{"compound": "ScPt7 intermetallic", "space_group": "Fm-3m", "system": "neutral vacancy on the Sc sublattice, 32-atom cell", "method": "PBEsol", "density of electronic states g(E) within roughly 0.4 eV on either side of the Fermi level [states/eV per atom]": 1.000}
{"compound": "Nb3ZrCN3", "space_group": "P3m1", "method": "PET-OMat-S (machine-learned potential)", "bulk modulus B0 [GPa]": 284}
{"compound": "La2Ir4ZnGe3", "space_group": "P-4m2", "system": "neutral Ge-on-Ir antisite (site 1 of 3), 30-atom cell, from the pure elements", "method": "r2SCAN", "formation enthalpy [eV]": 1.82}
{"compound": "GeSi2O6", "space_group": "C2/c", "method": "HSE06", "calculated maximum gap around the Fermi energy [eV]": 6.678, "calculated electronic gap between occupied and empty levels [eV]": 6.678}
{"compound": "Zr3Al2 intermetallic", "space_group": "P4_2/mnm", "system": "(100) facet, 3.8 Å film", "method": "r2SCAN", "work function φ [eV]": 3.87}
{"compound": "ordered In0.125Ga0.875P", "space_group": "I-4m2", "method": "r2SCAN", "cell parameter a [Å]": 7.797, "cell length c [Å]": 11.01}
{"compound": "TaZr7C4N4", "space_group": "Pm", "system": "Hf substitutional on Zr (site 5 of 7), 14.3% Hf", "method": "BEEF-vdW", "density of electronic states g(E) within roughly 0.4 eV on either side of the Fermi level [states/eV per atom]": 0.317}
{"compound": "francium gallium phosphide FrGaP", "space_group": "Immm", "system": "neutral vacancy on the Fr sublattice, 30-atom cell, from the pure elements", "method": "PBEsol", "formation enthalpy [eV]": 1.61}